Formula  Symmetry  Theory  Remark  ΔE_mix vs. Pm-3m LiHg and Pm-3m LiMg [meV per atom]
Li4MgHg3  Im-3m  PBEsol  doubtful: it includes the strain energy of another functional's geometry  -16.70